| Compound | Case | Theory | Remark | Result |
|---|---|---|---|---|
| neutral V atom interacting with a neutral Hg atom in vacuum | lowest electronic state found, the interaction energy over the bare nuclei's repulsion | scalar-relativistic r²SCAN | not checked against measurements | screening function (0.3 Å apart) 0.116; screening function (0.35 Å apart) 0.0903; screening function (0.4 Å apart) 0.0705; screening function (0.45 Å apart) 0.0558; screening function (0.5 Å apart) 0.0450; screening function (0.6 Å apart) 0.0299 |
| the gas-phase dissociation CHF=CF → CHFC + F | parent molecule: 1,2-difluorovinyl radical | ωB97M-V//ωB97X-D3(BJ) | not checked against measurements | bond dissociation energy at 0 K 4.27 eV |
| cyclo[CCCH2CH2CHCHCH2CH2] adsorbed on Ru(0001) | - | RPBE//rev-vdW-DF2 | the same calculation in rev-vdW-DF2 missed its lab check | formation energy (against CH4(g) and H2(g)) 9.24 eV |
| Al(CH3)2F adsorbed on Mo(111) | - | r²SCAN+rVV10//rev-vdW-DF2 | the same calculation in rev-vdW-DF2 missed its lab check on binding energies | harmonic free energy of adsorption at 10 Pa (200 °C) -2.15 eV; harmonic free energy of adsorption at 10 Pa (300 °C) -1.86 eV; harmonic free energy of adsorption at 10 Pa (400 °C) -1.57 eV |
| amorphous Si3N4 with surface densities of 4.3 NH2 and 4.3 NH per nm² | ZrCl4 adsorbed, 1.16 nm² cell | transition-state theory on rev-vdW-DF2//r²SCAN+rVV10 | not checked against measurements; one patch of a glass that a learned potential made; the slab has a lower form | Arrhenius activation energy of molecular desorption (250 °C) 1.74 eV; log10 of the rate constant of molecular desorption in s⁻¹ (150 °C) -3.0; log10 of the rate constant of molecular desorption in s⁻¹ (250 °C) 1.0; log10 of the rate constant of molecular desorption in s⁻¹ (350 °C) 3.7; log10 of the rate constant of molecular desorption in s⁻¹ (450 °C) 5.6 |
| amorphous Ga2O3 | O atom (of those within 4 Å) whose 1s level changes most at an O vacancy (charge 0) | r²SCAN with a full core hole | such values missed their lab check; a learned potential made the glass; some sites include a lasting rearrangement of the glass | centroid of the O K-edge absorption (over 528 to 548 eV, with 1 eV broadening, calibrated to ZnO's measured peak, mean over 17 sites) 538.78 eV; centroid of the O K-edge absorption (over 528 to 548 eV, with 1 eV broadening, calibrated to ZnO's measured peak, lowest of 17 sites) 538.25 eV; centroid of the O K-edge absorption (over 528 to 548 eV, with 1 eV broadening, calibrated to ZnO's measured peak, highest of 17 sites) 539.21 eV; scatter (1σ) of the centroid of the O K-edge absorption (over 17 sites) 0.29 eV; centroid of the O K-edge absorption (over 528 to 548 eV, with 1 eV broadening, calibrated to ZnO's measured peak, mean over the 12 sites where it's bonded to 3 Ga) 538.80 eV; centroid of the O K-edge absorption (over 528 to 548 eV, with 1 eV broadening, calibrated to ZnO's measured peak, mean over the 3 sites where it's bonded to 4 Ga) 538.87 eV |
| freestanding (110)-oriented monoclinic ZrO2 (P21/c) thin film with a thickness of 3 cation layers | bare | r²SCAN+rVV10 | not checked against measurements | surface energy (mean of both faces) 2.0 J/m²; energy relative to the bulk monoclinic (P21/c) phase 1610.6 meV per cation; magnitude of the difference between its faces' vacuum levels 0.10 eV |
| asymmetric 27.8° grain boundary (2 -8 7)/(-10 4 1) (Σ13) in fcc Al | - | DFT (r2SCAN) | - | radius of the largest interstitial hole, to the nearest nucleus 2.24 Å |